{"formula": "LiTi2I6", "sg": "P-1", "xc": "r2SCAN+U+rVV10", "hole mass (at 11° from the normal to the ab plane) [m_e]": 15, "hole mass (at 17° from the normal to the ac plane) [m_e]": 29}
{"formula": "NiCu", "sg": "Cmmm", "xc": "DFT-r2SCAN", "reflectance (450 nm) [%]": 59, "reflectance (550 nm) [%]": 64, "reflectance (633 nm) [%]": 67, "reflectance (650 nm) [%]": 67}
{"formula": "Sr3Te2O9", "sg": "P63/mmc", "xc": "DFT-r2SCAN", "bulk modulus [GPa]": 81}
{"formula": "K2ThSeS2", "sg": "C2/m", "xc": "r2SCAN+rVV10", "band centre from the valence band top (filled shells, Se 4p) [eV]": -0.79, "electrons per atom (filled shells, S 3p)": 4.9, "band centre from the valence band top (filled shells, S 3p) [eV]": -1.12}
{"formula": "LaYAu4", "sg": "P4/mmm", "xc": "DFT-r2SCAN", "reflectance (450 nm) [%]": 48, "reflectance (550 nm) [%]": 42, "reflectance (633 nm) [%]": 52, "reflectance (650 nm) [%]": 52}
{"formula": "ScHf3Ni12", "sg": "P4/mmm", "xc": "DFT-r2SCAN", "mean Bader basin volume (Sc) [Å³]": 9.3, "mean Bader basin volume (Hf) [Å³]": 11.9, "mean Bader basin volume (Ni) [Å³]": 12.9}
{"formula": "Ca2PdSn2", "sg": "P4/mbm", "xc": "DFT-r2SCAN", "width of hyperbolic range [eV]": 0.00, "mean interband ε2 from 800 to 2500 nm": 20}
{"formula": "Co3Ni2", "sg": "P4/mmm", "xc": "DFT-r2SCAN", "absorption of a small sphere in water (400 to 700 nm) [μm²/μm³]": 13, "absorption of a small sphere in water (700 to 1350 nm) [μm²/μm³]": 3.8}
{"formula": "Y3Ni2Sn7", "sg": "Cmmm", "xc": "DFT-r2SCAN", "electrons per atom (filled shells, Y 4d)": 2.2, "band centre from the Fermi level (filled shells, Y 4d) [eV]": -2.49, "electrons per atom (filled shells, Ni 3d)": 9.0, "band centre from the Fermi level (filled shells, Ni 3d) [eV]": -2.35, "electrons per atom (filled shells, Sn 5s)": 1.4, "band centre from the Fermi level (filled shells, Sn 5s) [eV]": -7.74}
{"formula": "MgAu4Bi5", "sg": "C2/m", "xc": "r2SCAN+rVV10", "resistivity times mean free path along worst axis [×10⁻¹⁶ Ω m²]": 37.1}
{"formula": "La2Ga3Ge", "sg": "Pmm2", "xc": "DFT-r2SCAN", "interband ε2 (3 eV)": 17, "interband ε2 (5 eV)": 9.1}
{"formula": "Zr3PdPt2Ga2Al", "sg": "Amm2", "xc": "DFT-r2SCAN", "formation energy [eV per atom]": -1.00}
{"formula": "Cs2AmCl8", "sg": "C2/m", "xc": "DFT-HSE06", "theoretical least direct gap [eV]": 2.14}
{"formula": "C18H12N2NiO4", "sg": "C2/m", "xc": "DFT-HSE06", "theoretical least direct gap [eV]": 3.35}
{"formula": "Fr2OsO2F4", "sg": "C2/m", "xc": "DFT-r2SCAN", "nearest neighbours (Os–O) [Å]": 1.74, "nearest neighbours (Os–F) [Å]": 1.99, "nearest neighbours (Fr–F) [Å]": 3.21}
{"formula": "Zr5PdIn4", "sg": "P4/mmm", "xc": "DFT-r2SCAN", "electrons per atom (filled shells, Zr 4d)": 3.1, "band centre from the Fermi level (filled shells, Zr 4d) [eV]": -1.64, "electrons per atom (filled shells, Pd 4d)": 9.2, "band centre from the Fermi level (filled shells, Pd 4d) [eV]": -3.57, "electrons per atom (filled shells, In 5s)": 1.1, "band centre from the Fermi level (filled shells, In 5s) [eV]": -6.13}
{"formula": "Tl3SbCl6", "sg": "P2_1/c", "xc": "r2SCAN+rVV10", "nearest neighbours (Sb–Cl) [Å]": 2.65, "nearest neighbours (Tl–Cl) [Å]": 3.09}
{"formula": "TiCo4Al3", "sg": "I4/mmm", "xc": "DFT-r2SCAN", "wavelength (dip in reflectance) [nm]": 650, "reflectance (dip in reflectance) [%]": 43}
{"formula": "C12H11NO6", "sg": "P-1", "xc": "r2SCAN+rVV10", "nearest neighbours (C–H) [Å]": 1.08, "nearest neighbours (C–O) [Å]": 1.21, "nearest neighbours (O–N) [Å]": 1.23, "nearest neighbours (C–C) [Å]": 1.35}
{"formula": "Hf2TiC2", "sg": "C2/m", "xc": "DFT-r2SCAN", "states at the Fermi level per eV per atom of its element (Hf 5d)": 0.37, "states at the Fermi level per eV per atom of its element (Ti 3d)": 0.69, "states at the Fermi level per eV per atom of its element (C 2p)": 0.082}
{"formula": "BaSr3Au", "sg": "Pm-3m", "xc": "DFT-r2SCAN", "interband ε2 (0.5 eV)": 47, "interband ε2 (0.75 eV)": 40, "interband ε2 (1 eV)": 26, "interband ε2 (1.25 eV)": 14, "interband ε2 (1.5 eV)": 14, "interband ε2 (2 eV)": 8.6}
{"formula": "Rb5GaI6", "sg": "C2/m", "xc": "r2SCAN+rVV10", "mean Bader charge (Rb) [e]": 0.82, "mean Bader charge (Ga) [e]": 0.60, "mean Bader charge (I) [e]": -0.78}
{"formula": "RbAg2F4", "sg": "C2/c", "xc": "DFT-HSE06", "sizes of the largest moments within atomic spheres (Ag) [μB]": 0.57, "sizes of the largest moments within atomic spheres (F) [μB]": 0.10}
{"formula": "Hf2IrSi2", "sg": "Immm", "xc": "DFT-r2SCAN", "absorption of a small sphere in water (400 to 700 nm) [μm²/μm³]": 15, "absorption of a small sphere in water (700 to 1350 nm) [μm²/μm³]": 4.7}